Calculated properties

| formula | symmetry | system | method | remark | result |
|---|---|---|---|---|---|
| copper | Fm-3m | (111) cleavage through a layer of substitutional Y on Cu sites, 4.52 Y atoms/nm² (1 per 4 primitive surface cells), charge-neutral supercell, cleaved between atomic layers 2.06 Å apart | r2SCAN | not checked against measurements | relaxed cleavage energy (sum over both faces) 1.641 J m-2 |
| loss of H⁺ from [GeF4(OH)(H2O)]⁻ to give [GeF4(OH)2]²⁻ in aqueous solution | - | - | LC-ωPBE-D3(BJ)/SMD//B3LYP-D4 with no outer waters and a literature proton hydration energy | the same calculation in ωB97M-V/SMD missed its lab check; the method's mean absolute error on like measurements is 4.1 log units | acidity constant pK_a at 25 °C 8.1 |
| gaseous SiCl3(dmae) | - | dmae: 2-dimethylaminoethoxo | PBE0-D3(BJ) | - | dipole moment of the molecule, μ 3.63 D; HOMO energy level -6.72 eV; computed E_gap (HOMO-LUMO) 6.37 eV; E_ZPVE 397.3 kJ/mol; absolute entropy at 298 K (standard state) 472 J/(mol K); harmonic frequency of the mode with the highest IR intensity 592 1/cm |
| Si(100)-(2×1) with one OH and one H coadsorbed on each dimer in a non-alternating arrangement along the row | - | O atom (bonded to 2 Si of the surface) of reacted MeSO3H (split into CH4O2S (with no bond to the surface) and O (on Si)), coverage 0.85 × 10¹⁴ cm⁻² | r²SCAN ΔSCF on r²SCAN+rVV10 geometries | its lab check passed, but had no case like this; other products may be lower | binding energy E_b of the oxygen 1s level with respect to the vacuum level of the surface without adsorbates (calibrated to one measured line) 535.70 eV |
| carborundum | P63mc | (0001) double Shockley stacking fault (6,2), polytype 4H, Zhdanov numbers along the outward normal of the Si face, compressed by 3% along the plane normal, with the work term for that constant stress | PBEsol on r²SCAN geometries | not checked against measurements | planar fault energy 1.3 mJ/m² |
| interstitial H in amorphous Ga-Zn-O with an Ga/Zn atomic ratio of 1/1 | - | E_F at CBM, ½H2 as reference state, 162-atom structure no. 8 | DD-PBE0 | a learned potential made the glass; not checked against measurements | defect formation energy at the lowest-energy site, q = +1 -0.04 eV; formation energy of the charge -1 defect at its most stable site, with only hydrides counted in the -1 state -0.11 eV; formation energy E_f at the most favorable site for OH with two neighboring trapped electrons at charge -1 0.11 eV |
| RP-phase Sr4Zr3O10 | - | stress-free, space group P21/c, the ideal Ruddlesden-Popper cell's axes a ≤ b, single domain at 0 K and fixed strain | LDA | not checked against measurements; the Ruddlesden-Popper cell can't hold tilts that may lower it | ΔD/(ε_0 ΔE) along b between E = ±1 MV/cm 30.3; induced dipole moment per unit volume along b in a 1 MV/cm field 2.60 μC/cm2; W_st (1 MV/cm, E ∥ b) 1.31 J/cm³ |
| amorphous InGaZnO4 (bare surface) | - | etch step Cl2(g) → Cl (on 1 O) + Cl (on 1 Zn) (Cl2 breaking its Cl-Cl bond), simulation box with 1.16 nm² in-plane area | r²SCAN+rVV10 | one patch of a glass that a learned potential made | zero-point energy term in the adsorption energy of the pre-reaction complex 0.02 eV; ΔZPE_rxn (separated reactants → product) 0.03 eV |
| GaN (wurtzite), B content 8.33% of cation sites | - | (0001) film, equibiaxial strain -2%, one SQS realization, cell contents Ga44B4N48 | r2SCAN | not checked against measurements | a lattice parameter 3.069 Å; c-axis lattice parameter 5.154 Å |
| intermediate in the aqueous oxidation of the Si-Si bond of Si(SiH3)2(OH)-SiH3 (a cluster model of silicon) by HO2⁻ | - | 4 further explicit waters, etchant at 1 mol/L, multistep oxidation; at this point: adduct | B3LYP-D4/C-PCM | - | Si(central)–Si(leaving) bond length 2.368 Å |
| amorphous phase of In-Ga-Zn-O with 3:1:2 cation stoichiometry | - | In atom (with a share of the trapped electrons; neighbours O at 2.27, 2.33 and 2.35 Å; nearest metal Zn at 3.32 Å; 1.66 Å from the defect) at an O vacancy (charge 0; the missing O was bonded to 2 In and 1 Ga; nearest metals In at 1.7 Å, In at 2.3 Å, Ga at 2.4 Å, Ga at 3.1 Å and Zn at 3.5 Å) | LAK on r²SCAN geometries | such values missed their lab check, which had only other elements; a learned potential made the glass; it may ionize in a larger cell | ¹¹⁵In nuclear quadrupole coupling constant (C_Q) 109 MHz; EFG tensor asymmetry 0.65 |
| the W vacancy on Si-terminated W5Si3-type W5Si3(110) | - | top atoms shifted to the lowest form found in the cut's own cell | PBEsol | the same calculation in r2SCAN missed its lab check on pure metals' adatoms | migration energy along [001] 2.10 eV; total activation energy of diffusion (E_form + E_mig) in the [001] direction, stoichiometric crystal at 300 °C 3.76 eV |